## (111) Nd2NiSn surface (Cmcm), no spin
DFT-PBEsol results
E_vac − E_F: 3.6 eV

## (210) FeB-type zirconium monogermanide surface
DFT (r2SCAN) results
E_vac − E_F: 4.1 eV

## (0001) Zr2Rh2N surface (P-3m1)
DFT (r2SCAN) results
E_vac − E_F: 4.0 eV

## (221) L12 Ni3Pt surface (Pm-3m)
DFT (r2SCAN) results
E_vac − E_F: 4.7 eV

## (100) LuNi4Sn surface (F-43m), no spin
DFT (r2SCAN) results
E_vac − E_F: 3.5 eV

## (001) Ca2Ru2Al2B surface (C2/m)
DFT (r2SCAN) results
E_vac − E_F: 3.0 eV

## (110) Hf3NiPt2 surface (Pnma), no spin
DFT (r2SCAN) results
E_vac − E_F: 3.9 eV

## (110) NbAg surface (P4/nmm)
DFT (r2SCAN) results
E_vac − E_F: 4.5 eV

## Mg5Ag9 (P4/mmm), (110) surface
DFT (r2SCAN) results
E_vac − E_F: 4.2 eV

## (001) Ac3Pb4 surface (Cmcm)
r²SCAN+rVV10 results
E_vac − E_F: 3.5 eV

## (010) Ti2B3 surface (Cmcm)
DFT (r2SCAN) results
E_vac − E_F: 3.8 eV

## (113) Ti2Ru4AlSi surface (P4/mmm)
DFT (r2SCAN) results
E_vac − E_F: 4.2 eV

## (0001) titanium silicocarbide surface (P63/mmc)
DFT (r2SCAN) results
E_vac − E_F: 5.1 eV
experiment: Ti3SiC2 (P63/mmc): work function 5.07 eV

## (40-1) NbMoTe3I surface (C2/m)
r²SCAN+rVV10 results
E_vac − E_F: 4.8 eV

## (130) BaPtSe2 surface (Cmcm)
r²SCAN+rVV10 results
E_vac − E_F: 3.5 eV

## (001) Sr2YW2N6 surface (I4/mmm)
DFT (r2SCAN) results
E_vac − E_F: 1.2 eV

## (30-31) omega-hafnium surface
DFT (r2SCAN) results
E_vac − E_F: 3.4 eV
experiment: Hf (P63/mmc): work function 3.53 eV (Richardson plot, bulk metal, thermionic emission)

## (001) Zr4BN2 surface (Cmcm)
DFT (r2SCAN) results
E_vac − E_F: 3.5 eV

## (01-15) Zr2Cu2As3 surface (R-3m)
DFT (r2SCAN) results
E_vac − E_F: 4.2 eV

## (20-3) Pr4Cu2Te3 surface (C2/m)
DFT (r2SCAN) results
E_vac − E_F: 3.1 eV

## Y2NiSn6 (Cmmm), (151) surface, no spin
DFT (r2SCAN) results
E_vac − E_F: 4.2 eV

## (001) Ru2AlGe2 surface (I4/mmm)
DFT (r2SCAN) results
E_vac − E_F: 4.6 eV

## vulcanite CuTe (Pmmn), (001) surface
r²SCAN+rVV10 results
E_vac − E_F: 4.7 eV

## (0001) ZnAl4 surface (R-3m), another cut
DFT (r2SCAN) results
E_vac − E_F: 4.1 eV

## (10-12) Ta2CP surface (P63/mmc)
DFT (r2SCAN) results
E_vac − E_F: 4.0 eV

## (1-10) Ti4N5 surface (P-1)
DFT (r2SCAN) results
E_vac − E_F: 3.7 eV

## In8Bi (I4/mmm), (110) surface
r²SCAN+rVV10 results
E_vac − E_F: 4.1 eV

## (113) Ca2MgPd13Si2 surface (P4/mmm)
DFT (r2SCAN) results
E_vac − E_F: 4.2 eV

## (100) CuAu I surface
DFT (r2SCAN) results
E_vac − E_F: 4.7 eV

## (001) HfZr2Ni2 surface (C2/m), no spin
DFT (r2SCAN) results
E_vac − E_F: 3.8 eV

## (0001) Ti2CS2 surface (P-3m1)
DFT (r2SCAN) results
E_vac − E_F: 6.3 eV

## (100) LuWC2 surface (Fd-3m)
DFT (r2SCAN) results
E_vac − E_F: 3.5 eV